Simulation summary

compound, space group, functional, result
CsRh(SeO4)2, #147, r2SCAN meta-GGA, 5p orbital population per Cs atom (occupied states) 6.0; band center ε_5p − E_VBM of occupied Cs states -6.61 eV; 4d orbital population per Rh atom (occupied states) 7.2; band center ε_4d − E_VBM of occupied Rh states -2.06 eV; 4p orbital population per Se atom (occupied states) 1.4; band center ε_4p − E_VBM of occupied Se states -6.71 eV
Sr8RhCu2, #12, r²SCAN+rVV10, 4d orbital population per Rh atom (occupied states) 9.2; centre of gravity of the occupied Rh 4d states with respect to the Fermi energy -1.84 eV; 3d orbital population per Cu atom (occupied states) 9.9; centre of gravity of the occupied Cu 3d states with respect to the Fermi energy -2.87 eV
IrSbBr6, #5, r²SCAN+rVV10, 5d orbital population per Ir atom (occupied states) 7.6; band center ε_5d − E_VBM of occupied Ir states -2.66 eV; 5s orbital population per Sb atom (occupied states) 2.0; band center ε_5s − E_VBM of occupied Sb states -8.39 eV; 5p orbital population per Sb atom (occupied states) 2.1; 4p orbital population per Br atom (occupied states) 5.2
CuAl, #11, r2SCAN meta-GGA, 3d orbital population per Cu atom (occupied states) 9.7; centre of gravity of the occupied Cu 3d states with respect to the Fermi energy -3.89 eV; 3p orbital population per Al atom (occupied states) 2.4; centre of gravity of the occupied Al 3p states with respect to the Fermi energy -4.26 eV
Ta2CuAu, #25, r2SCAN meta-GGA, 5d orbital population per Ta atom (occupied states) 4.1; centre of gravity of the occupied Ta 5d states with respect to the Fermi energy -2.47 eV; 3d orbital population per Cu atom (occupied states) 9.7; centre of gravity of the occupied Cu 3d states with respect to the Fermi energy -3.41 eV; 5d orbital population per Au atom (occupied states) 9.5; centre of gravity of the occupied Au 5d states with respect to the Fermi energy -5.69 eV
TiPt5Sb, #123, r2SCAN meta-GGA, 3d orbital population per Ti atom (occupied states) 2.7; centre of gravity of the occupied Ti 3d states with respect to the Fermi energy -3.45 eV; 5d orbital population per Pt atom (occupied states) 9.0; centre of gravity of the occupied Pt 5d states with respect to the Fermi energy -3.98 eV; 5s orbital population per Sb atom (occupied states) 1.6; centre of gravity of the occupied Sb 5s states with respect to the Fermi energy -10.69 eV
Fe3Sn, #221, r2SCAN meta-GGA, 3d orbital population per Fe atom (occupied states) 6.8; centre of gravity of the occupied Fe 3d states with respect to the Fermi energy -2.77 eV; 5s orbital population per Sn atom (occupied states) 1.5; centre of gravity of the occupied Sn 5s states with respect to the Fermi energy -8.73 eV; 5p orbital population per Sn atom (occupied states) 3.3; centre of gravity of the occupied Sn 5p states with respect to the Fermi energy -4.21 eV
CaCu3O(PO4)3, #11, r2SCAN meta-GGA, 3d orbital population per Cu atom (occupied states) 9.0; band center ε_3d − E_VBM of occupied Cu states -3.05 eV; 3p orbital population per P atom (occupied states) 1.0; band center ε_3p − E_VBM of occupied P states -5.44 eV; 2p orbital population per O atom (occupied states) 5.0; band center ε_2p − E_VBM of occupied O states -3.32 eV
BaPdZnGe2, I-4m2, r2SCAN meta-GGA, 5p orbital population per Ba atom (occupied states) 6.0; centre of gravity of the occupied Ba 5p states with respect to the Fermi energy -13.23 eV; 4d orbital population per Pd atom (occupied states) 9.4; centre of gravity of the occupied Pd 4d states with respect to the Fermi energy -3.03 eV; 3d orbital population per Zn atom (occupied states) 10; centre of gravity of the occupied Zn 3d states with respect to the Fermi energy -7.46 eV
Hf2RuAu6, #12, r2SCAN meta-GGA, 5d orbital population per Hf atom (occupied states) 3.0; centre of gravity of the occupied Hf 5d states with respect to the Fermi energy -3.43 eV; 4d orbital population per Ru atom (occupied states) 7.6; centre of gravity of the occupied Ru 4d states with respect to the Fermi energy -2.29 eV; 5d orbital population per Au atom (occupied states) 9.6; centre of gravity of the occupied Au 5d states with respect to the Fermi energy -5.06 eV
InGaSn, #107, r2SCAN meta-GGA, 4p orbital population per Ga atom (occupied states) 1.8; centre of gravity of the occupied Ga 4p states with respect to the Fermi energy -4.02 eV; 5s orbital population per Sn atom (occupied states) 1.6; centre of gravity of the occupied Sn 5s states with respect to the Fermi energy -6.47 eV; 5p orbital population per Sn atom (occupied states) 2.2; centre of gravity of the occupied Sn 5p states with respect to the Fermi energy -3.33 eV
C22H28N6O8Zn, P-1, r²SCAN+rVV10, 2p orbital population per C atom (occupied states) 2.7; band center ε_2p − E_VBM of occupied C states -4.84 eV; 2p orbital population per O atom (occupied states) 4.9; band center ε_2p − E_VBM of occupied O states -3.29 eV
CuAgAuGa, F-43m, r2SCAN meta-GGA, 3d orbital population per Cu atom (occupied states) 9.8; centre of gravity of the occupied Cu 3d states with respect to the Fermi energy -2.69 eV; 4d orbital population per Ag atom (occupied states) 9.8; centre of gravity of the occupied Ag 4d states with respect to the Fermi energy -5.47 eV; 5d orbital population per Au atom (occupied states) 9.6; centre of gravity of the occupied Au 5d states with respect to the Fermi energy -5.29 eV
Ca2In4Sn3, #12, r2SCAN meta-GGA, 5p orbital population per Sn atom (occupied states) 2.7; centre of gravity of the occupied Sn 5p states with respect to the Fermi energy -2.44 eV
La3Ir3Ga8, #71, r2SCAN meta-GGA, 5d orbital population per La atom (occupied states) 2.2; centre of gravity of the occupied La 5d states with respect to the Fermi energy -2.77 eV; 4f orbital population per La atom (occupied states) 0.2; centre of gravity of the occupied La 4f states with respect to the Fermi energy -1.82 eV; 5d orbital population per Ir atom (occupied states) 8.0; centre of gravity of the occupied Ir 5d states with respect to the Fermi energy -2.73 eV
IrI3, C2/m, r²SCAN+rVV10, 5d orbital population per Ir atom (occupied states) 7.8; band center ε_5d − E_VBM of occupied Ir states -2.54 eV; 5p orbital population per I atom (occupied states) 5.1; band center ε_5p − E_VBM of occupied I states -2.94 eV